First-principles data

1. monoclinic tetrabromosilane [C2/c, no. 15]: r2SCAN+D3(BJ) (remark: doubtful) hole mass (harmonic mean over directions) 2.580 m_e
2. orthorhombic NbRu2Al6 [Fmmm, no. 69]: mBEEF (remark: doubtful) volume 14.6 Å³/atom
3. rhombohedral PtTe [R-3m, no. 166], +1.5% shear strain between [11-20] and [1-100]: rev-vdW-DF2 density of states within about 0.2 eV of the Fermi level 0.482 states/eV per atom, mean Fermi velocity 7.879 10⁵ m/s, energy relative to the unstrained cell 0.603 meV/atom, shear stress 0.549 GPa
4. hexagonal VAu2 [P6/mmm, no. 191]: OFR2 (remark: not the ground state; doubtful) formation energy 0.10 eV/atom
5. trigonal Ca2TeF2 [P-3m1, no. 164]: DSH theoretical band gap 3.29 eV
6. MnV5B8 [C2], -0.5% biaxial strain in the (100) plane: r²SCAN magnetic moment 0.17 μB/atom
7. TlIBr6 [R-3m]: HSE theoretical smallest direct gap 2.131 eV
8. monoclinic SbSe2 [C2/m, no. 12]: r2SCAN+rVV10 theoretical smallest direct gap 1.009 eV